Computed values

Compound  Symmetry  Case  Functional  Remark  Charge-state transition level (1+/0) referenced to the VBM [eV]  Charge-state transition level (1+/0) under the CBM [eV]
zinc-blende GaSb  F-43m  interstitial Mo  HSE06  an unsure finite-size correction; a lower state may be missing; spin-orbit coupling matters here, and is left out; less sure for a partly filled d or f shell; this method missed its lab check  0.40  0.48